Computed values

- N in place of one Mo atom 4.6 Å below the Mo/Si-terminated tetragonal MoSi2(110) surface, N relaxes off the site: r2SCAN+rVV10 on rescaled rev-vdW-DF2 geometries (remark: the same calculation in rev-vdW-DF2 missed its lab check on pure metals) energy change on replacing one molybdenum atom with nitrogen drawn from gaseous NH₃ less 3/2 H₂, the removed atom going to solid molybdenum 5.45 eV
- W-site Ru in amorphous W₃₉Si₂₃N₃₈, mean value over the sites sampled: PBEsol on r2SCAN geometries (remark: not checked against measurements; a learned potential made the glass) energy of substitution with Ru and W chemical potentials taken from the bulk elements -0.09 eV